Simulation summary

| Crystal | Case | Method | Mixing enthalpy ΔH_mix with respect to CaCdBr4 and SrCdBr4 in the same 2D structure [meV per atom] |
|---|---|---|---|
| SrCa3Cd4Br16 | nanosheet | PBE | 0.620 |